crystal; space group; method; result; experiment
AcAuGa6; P4/mmm; DFT-r2SCAN; "interband ε2 (0.5 eV) 148; interband ε2 (0.75 eV) 73; interband ε2 (1 eV) 34; interband ε2 (1.25 eV) 23; interband ε2 (1.5 eV) 20; interband ε2 (2 eV) 25"; -
Zr5TaRu4; P4/mmm; DFT-r2SCAN; "nearest neighbours (Zr–Ru) 2.81 Å; nearest neighbours (Zr–Ta) 2.99 Å"; -
SrAlTaO5; C2/c; DFT-r2SCAN; "electron density of states mass 2.7 m_e; effective density of conduction states at 300 K 1.1e+20 per cm³; distance to the next conduction band 0.02 eV; hole mass 2.8 m_e; hole density of states mass 4.6 m_e; effective density of valence states at 300 K 2.5e+20 per cm³"; -
KNb2PS10; Pca2_1, #29; r2SCAN+rVV10; "gap slope with pressure -78.6 meV/GPa; calculated gap slope with log volume 1.55 eV; calculated least direct gap slope with log volume 1.46 eV; hydrostatic bulk modulus 19.8 GPa"; -
Co4Zn3; I4/mmm; DFT-r2SCAN; volume 12 Å³/atom; -
Sc2Pd5Ag; Pbam, #55; DFT-r2SCAN; "colour CIELAB (L*) 82; colour CIELAB (a*) -2; colour CIELAB (b*) -6; colour CIELAB (C*) 6"; -
Rb2CuAuS2; C2/m, #12; r2SCAN with spin–orbit coupling; "valence spin splitting 0.00 meV; valence spin splitting coefficient α 0.00 eV Å; conduction spin splitting 0.00 meV; conduction spin splitting coefficient α 0.00 eV Å"; -
KTl2UI6; R3, #146; r2SCAN+U; volume 49 Å³/atom; -
ordered CeOI0.75Br0.25; P4mm, #99; r2SCAN+rVV10; "other spins edge below the valence band top 2.49 eV; other spins edge above the conduction band bottom 0.61 eV"; -
SrCoO3; P63/mmc; DFT-HSE06; sizes of the largest moments within atomic spheres (Co) 0.97 μB; SrCoO3 (cubic perovskite, Pm-3m): ordered moment = 2.5 μB (single crystal, for Co, high-pressure synthesis)
CuPSe3; C2/m, #12; r2SCAN+rVV10; "electrons per atom (filled shells, Cu 3d) 9.6; band centre from the valence band top (filled shells, Cu 3d) -2.59 eV; electrons per atom (filled shells, P 3p) 3.1; electrons per atom (filled shells, Se 4p) 4.4; band centre from the valence band top (filled shells, Se 4p) -3.09 eV"; -
Ca3RhIn; Fmmm, #69; DFT-r2SCAN; "reflectance (450 nm) 49 %; reflectance (550 nm) 58 %; reflectance (633 nm) 62 %; reflectance (650 nm) 62 %"; -